First-principles data

According to LC-ωPBE-D3(BJ)/SMD//B3LYP-D4, the aqueous cleavage of the Si-Si bond of SiHF2-SiH3 (a cluster model of silicon) by acid hydrolysis with H3O⁺ (3 further explicit waters, etchant at 1 mol/L, associative path) (remark: this method missed its lab check; probably too high, as the hydronium must stay beside the bond) has an activation free energy at 25 °C (largest rise from the reactants or any earlier minimum) of 163.2 kJ/mol and a log10 of the pseudo-first-order Eyring rate constant per bond in s⁻¹ at 25 °C and 1 mol/L etchant of -15.8.
According to HSE06, Er on Ge's site in alpha-GeSe (Pnma) has a shortest Er–Se bond length, q = +1 of 2.83 Å and an off-center displacement of Er (charge state +1) of 0.58 Å.
According to HSE06+D3(BJ), an O vacancy with added F near the interface of amorphous Al2O3 on SnO(001) (1.1 Å into the amorphous Al2O3 from interface 1) (remark: one site in one model; not checked against measurements) has a passivation reaction energy E_r (products minus reactants) using F₂ molecules as the reference, with the Fermi level halfway between the SnO band edges of -5.85 eV and a reaction energy for defect + HF → passivated defect + 1/2 H₂ (negative if exothermic), Fermi level at midgap of SnO of -2.94 eV.
According to HISS, a Mo-on-Ga substitution in beta-Ga₂O₃ (gallium site having 4 oxygen neighbours, mean distance 1.84 Å, excess of spin-up over spin-down worth 0 μB at charge +3 and 1 μB at charge +2, charge +2 relaxed to a metastable form) (remark: such values missed their lab check) has a FWHM at 0 K of the luminescence from electron capture by a centre of charge +3 of 0.55 eV.
At the rev-vdW-DF2 level, Mo((CH3)3CN)2Cl2 adsorbed on Mo(110) precovered with 11.4 H per nm² (lateral cell area: 1.75 nm²) (remark: this method missed its lab check on clean surfaces; an adsorbed state may be short-lived; it may split as it lands) shows an adsorption energy difference from the bare surface (positive if weaker) of 1.30 eV.
At the r2SCAN+rVV10 level, one H2 molecule on free-standing graphene with a four-atom hole (one C and its three neighbours) (at the top of the permeation barrier) shows a COM distance from the sheet midplane of 0.00 Å, a centre-of-mass distance from the centre of the defect measured parallel to the sheet of 0.00 Å, a tilt of the molecule's axis away from the membrane normal of 0 degrees, a QTAIM charge of the molecule of 0.00 e, a closest H(molecule)···C(sheet) contact of 2.31 Å and a r_HH of the molecule of 0.728 Å.
At the HSE06 on r2SCAN geometries level, AlAs:Ge (F-43m, N_Ge = 6.8×10²⁰ cm⁻³, 3.12% of Al sites) (neutral dopants in a periodic supercell, undoped r2SCAN lattice parameters, without SOC) (remark: not checked against measurements) shows a Ge-projected weight of the conduction-band edge of 3.7 % and a CBM spin splitting (minority − majority) of 0.029 eV.
At the r2SCAN on r2SCAN+rVV10 geometries level, a surface Cu atom (bonded to H and 8 Cu, and to Si of the adsorbate; 0.1 Å above the adsorbate-free surface's top heavy atom) beside reacted SiH2I2 (split into SiH2 (on Cu) and 2 × I (on Cu)) on clean Cu(100) surface (adsorbed at a surface density of 0.99 × 10¹⁴ per cm²) (remark: other products may be lower) shows an atoms-in-molecules (AIM) charge on Cu in the ground state of 0.06 e and a Bader charge of Cu with the core hole (hole charge included) of 0.56 e.
At the r2SCAN on HSE06 geometries level, Ag on Zn's site next to S on O's site in wurtzite ZnO (P63mc) (charge 0, spin 1/2, about C3v symmetry, nucleus: Ag with 3 O at 2.19 to 2.21 Å and 1 S at 2.32 Å, part of the defect and with the most spin) shows an atomic spin population (Voronoi partitioning) of 0.317 electrons.
At the r2SCAN level, a pair made of an Y-on-Zr substitution and an O vacancy in HfZrO₄ (Pc) (on the O sublattice with 1 Hf and 2 Zr neighbours, average bond length 2.11 Å, total magnetization 1 μB for q = 0 and 0 μB for q = -1, in a metastable structure at q = -1) (remark: the pair isn't bound at some charges; such energies were too low in their lab check) shows an E_abs for electron photoemission to the conduction band from q = -1 (vertical) of 1.63 eV.
At the r2SCAN+rVV10 on rescaled r2SCAN geometries level, S at a vacancy trap on the Si sublattice of orthorhombic Ni₂Si (Pnma) (S adjacent to 9 Ni) (remark: not checked against measurements; the small cell strains the interstitial, raising its energy) shows a binding energy of interstitial sulfur to the vacancy excluding ZPE (positive for attraction) of 4.80 eV and a trapping energy of interstitial sulfur at the vacancy (positive if trapping is favourable, including r2SCAN zero-point energy) of 4.82 eV.
At the rev-vdW-DF2//r2SCAN+rVV10 level, the reaction Al(CH3)2* → AlCH3* + CH3(g) (desorption of a radical) at a surface Sb atom on otherwise clean GaSb(110) (1.58 nm² cell) (remark: not checked against measurements; includes a rearrangement of the surface) shows a calculated desorption energy of 2.68 eV.
According to HSE06, a pair made of a Zn-on-Al substitution and interstitial H in sapphire (Al₂O₃) (charge +1, spin 1/2, about C1 symmetry, nucleus: O with 4 Al at 1.88 to 2.04 Å, 2.45 Å from the atom with the most spin) has an isotropic ¹⁷O hyperfine constant A_iso of -22.8 MHz, a uniaxial hyperfine constant b of the oxygen-17 nucleus (A∥ = a + 2b) of -28.6 MHz, an e²qQ/h for ¹⁷O of -1.23 MHz, an asymmetry of the EFG tensor of 0.87, an atomic spin population (Voronoi partitioning) of 0.165 electrons and a l = 0 projected spin population in the atom's PAW sphere of 0.004 electrons.
According to PBEsol, the band of the antisymmetric C-H stretch of CH3 bonded to Si (6 modes per cell) at the reacting site after the step N-H* + SiMe3(NMe2) → N-SiMe3* + HNMe2 on β-Si₃N₄(101̄0) surface terminated with 4.5 NH₂ and 4.5 NH per nm² (A_cell = 1.3 nm²) (remark: not checked against measurements; the product may have lower forms; rough, from few k-points) has an IR intensity per cell summed over both in-plane directions of 49 km/mol.
At the DD-r2SCAN level, a pair made of substitutional B and substitutional Se in Si-I (lowest formation energy configuration for each q) shows a relaxation volume of the defect with charge 0 of -11.0 Å3, a slope of the defect formation energy versus biaxial strain in the (001) plane (tensile positive) for charge state 0 of 86 meV/%, a lowest slope of formation energy vs. tensile strain among defect orientations, uniaxial stress along [110], charge 0 of 28 meV/% and a rate of change of the formation energy with uniaxial-stress tensile strain along [110], q = 0, highest value over orientations of 53 meV/%.
According to HSE06 on r2SCAN geometries, an O atom (bonded to 2 In and 2 Zn at 1.99 to 2.16 Å) in amorphous In-Ga-Zn oxide (In:Ga:Zn = 1:3:6) (defect-free, quenched sample 8) (remark: such values missed their lab check; a learned potential made the glass) has a nuclear quadrupole coupling constant C_Q of ¹⁷O of -1.79 MHz.